First-principles data

| crystal | symmetry | system | theory | remark | result |
|---|---|---|---|---|---|
| ordered Hf$_{0.5}$Zr$_{0.5}$O$_2$ | #7 | pair made of a vacant O site and the H interstitial, O position, neighbour shell 2 Hf + 1 Zr averaging 2.11 Å, spin moment 1 μB at q = +2, 0 μB at q = +1, metastable at q = +1 | r2SCAN meta-GGA | one charge is never the lowest (negative U); the pair isn't bound at some charges; the host also self-traps holes; such energies were too low in their lab check | vertical emission energy for radiative capture of a hole by the defect in charge state +1 2.45 eV; vertical excitation energy from the VBM to the defect level, initial charge state +2 4.09 eV |
| α-Al2O3 | R-3c | Zn on Al's site, net spin 2 μB at charge +1 and 1 μB at charge 0 | DD-r²SCAN | such values missed their lab check | vertical emission energy for radiative capture of an electron by the defect in charge state +1 7.04 eV; vertical optical ionization energy, electron to the conduction band, initial charge state 0 9.79 eV; vertical emission energy for radiative capture of a hole by the defect in charge state 0 0.36 eV; vertical excitation energy from the VBM to the defect level, initial charge state +1 3.11 eV |
| β-Si$_3$N$_4$ | - | pair made of C substituting for Si and C substituting for Si, M$_{tot}$ = 1 μ_B at q = -1, M$_{tot}$ = 0 μ_B at q = -2, metastable state at q = -1 | DD-r²SCAN | one charge is never the lowest (negative U); such values missed their lab check | vertical emission energy for radiative capture of an electron by the defect in charge state -1 3.96 eV; vertical optical ionization energy, electron to the conduction band, initial charge state -2 5.80 eV; vertical emission energy for radiative capture of a hole by the defect in charge state -2 1.15 eV; vertical excitation energy from the VBM to the defect level, initial charge state -1 2.99 eV |
| InGaZnO4 | P2/m | F on O's site next to Li on Zn's site, with its cations ordered, on the O site with 3 In + 1 Zn neighbours at a mean 2.12 Å, net spin 1 μB at charge +1 and 0 μB at charge 0, in a metastable form at charge +1 | HSE06 hybrid DFT | such energies were too low in their lab check | vertical emission energy for radiative capture of an electron by the defect in charge state +1 1.63 eV; vertical excitation energy from the VBM to the defect level, initial charge state +1 1.39 eV |
| α-quartz SiO2 | P3221 | S on O's site next to Zr on Si's site, net spin 1 μB at charge +3 and 0 μB at charge +2, in a metastable form at charge +2 | DD-r²SCAN | it has rearranged away from the named sites; an unsure charge correction; such values missed their lab check | vertical emission energy for radiative capture of an electron by the defect in charge state +3 6.26 eV; vertical optical ionization energy, electron to the conduction band, initial charge state +2 9.86 eV; vertical emission energy for radiative capture of a hole by the defect in charge state +2 0.72 eV; vertical excitation energy from the VBM to the defect level, initial charge state +3 4.32 eV |
| wurtzite GaN | P63mc | Mn on Ga's site next to a vacancy of N, net spin 4 μB at charge +1 and 5 μB at charge 0, in a metastable form at charge +1 | HSE06 hybrid DFT | such energies were too low in their lab check | vertical emission energy for radiative capture of an electron by the defect in charge state +1 1.60 eV; vertical optical ionization energy, electron to the conduction band, initial charge state 0 3.00 eV; vertical emission energy for radiative capture of a hole by the defect in charge state 0 0.21 eV; vertical excitation energy from the VBM to the defect level, initial charge state +1 1.61 eV |
| wurtzite AlN | P63mc | interstitial O, net spin 1 μB at charge -1 and 0 μB at charge -2, in a metastable form at charge -1 | HISS | one charge is never the lowest (negative U); such values missed their lab check | vertical emission energy for radiative capture of an electron by the defect in charge state -1 1.98 eV; vertical optical ionization energy, electron to the conduction band, initial charge state -2 5.03 eV; vertical emission energy for radiative capture of a hole by the defect in charge state -2 1.59 eV; vertical excitation energy from the VBM to the defect level, initial charge state -1 4.64 eV |
| β-Ga2O3 | C2/m | Ca on Ga's site next to a vacancy of Ga, on the Ga site with 4 O neighbours at a mean 1.84 Å and the Ga site with 6 O neighbours at a mean 2.00 Å, net spin 2 μB at charge 0 and 1 μB at charge -1 | r2SCAN meta-GGA | the same atoms are lower as another defect; the spin is unsure; the host also self-traps holes; such energies were too low in their lab check | vertical emission energy for radiative capture of a hole by the defect in charge state -1 0.17 eV; vertical excitation energy from the VBM to the defect level, initial charge state 0 1.93 eV |
| 4H-SiC | #186 | pair made of a C-on-Si antisite and the F interstitial, Si(h) site, total magnetization 0 μ_B (q = +1) and 1 μ_B (q = 0) | HISS | one charge is never the lowest (negative U); such values missed their lab check | vertical emission energy for radiative capture of an electron by the defect in charge state +1 0.77 eV; vertical optical ionization energy, electron to the conduction band, initial charge state 0 2.24 eV; vertical emission energy for radiative capture of a hole by the defect in charge state 0 1.44 eV; vertical excitation energy from the VBM to the defect level, initial charge state +1 2.92 eV |
| rutile (TiO$_2$) | - | vacant Ti site, M$_{tot}$ = 0 μ_B at q = -2, M$_{tot}$ = 1 μ_B at q = -3, metastable state at q = -3 | HISS | one charge is never the lowest (negative U); depends on the cell's size; the host also self-traps holes; such values missed their lab check | vertical emission energy for radiative capture of a hole by the defect in charge state -3 2.22 eV |
| monoclinic HfO2 | P21/c | interstitial W, net spin 1 μB at charge +5 and 0 μB at charge +4 | r2SCAN meta-GGA | the spin is unsure; an unsure charge correction; such energies were too low in their lab check | vertical emission energy for radiative capture of an electron by the defect in charge state +5 2.57 eV; vertical optical ionization energy, electron to the conduction band, initial charge state +4 4.14 eV |
| α-quartz GeO$_2$ | - | S substituting for O, M$_{tot}$ = 0 μ_B at q = +2, M$_{tot}$ = 1 μ_B at q = +1, metastable state at q = +2 | r2SCAN meta-GGA | the same atoms are lower as another defect; such energies were too low in their lab check | vertical emission energy for radiative capture of an electron by the defect in charge state +2 1.08 eV; vertical excitation energy from the VBM to the defect level, initial charge state +2 3.14 eV |
| bixbyite In$_2$O$_3$ | #206 | Se substituting for O, total magnetic moment 0 μB for q = +2 and 1 μB for q = +1 | HSE06 hybrid DFT | one charge is never the lowest (negative U); the host also self-traps holes; such energies were too low in their lab check | vertical emission energy for radiative capture of a hole by the defect in charge state +1 0.17 eV |
| zinc-blende GaAs | F-43m | Te on As's site next to a vacancy of As, net spin 0 μB at charge +2 and 1 μB at charge +1 | HISS | one charge is never the lowest (negative U); such values missed their lab check | vertical emission energy for radiative capture of an electron by the defect in charge state +2 0.36 eV; vertical optical ionization energy, electron to the conduction band, initial charge state +1 1.34 eV; vertical emission energy for radiative capture of a hole by the defect in charge state +1 0.38 eV; vertical excitation energy from the VBM to the defect level, initial charge state +2 1.36 eV |
| MgO | #225 | Nb substituting for Mg, total magnetic moment 2 μB for q = +1 and 3 μB for q = 0 | HSE06 hybrid DFT | such energies were too low in their lab check | vertical emission energy for radiative capture of an electron by the defect in charge state +1 0.62 eV; vertical optical ionization energy, electron to the conduction band, initial charge state 0 3.11 eV; vertical emission energy for radiative capture of a hole by the defect in charge state 0 3.43 eV; vertical excitation energy from the VBM to the defect level, initial charge state +1 5.92 eV |
| monoclinic ZrO$_2$ | - | Mn substituting for Zr, total magnetic moment 4 μB for q = +1 and 3 μB for q = 0 | r2SCAN meta-GGA | the spin is unsure; such energies were too low in their lab check | vertical emission energy for radiative capture of an electron by the defect in charge state +1 3.32 eV |
| A-La$_2$O$_3$ | - | vanadium substituting for La, total magnetic moment 0 μB for q = +2 and 1 μB for q = +1 | DD-r²SCAN | such values missed their lab check | vertical emission energy for radiative capture of an electron by the defect in charge state +2 1.80 eV; vertical optical ionization energy, electron to the conduction band, initial charge state +1 4.69 eV |